Computed values

Ag5 La5 Zn2 (space group C2/m, #12); r²SCAN; number of electrons in occupied 5d states per La atom 2.4; lanthanum 5d band centre (filled states only, Fermi level at zero) -1.71 eV; number of electrons in occupied 4f states per La atom 0.1; lanthanum 4f band centre (filled states only, Fermi level at zero) -1.54 eV; number of electrons in occupied 4d states per Ag atom 9.7; silver 4d band centre (filled states only, Fermi level at zero) -5.17 eV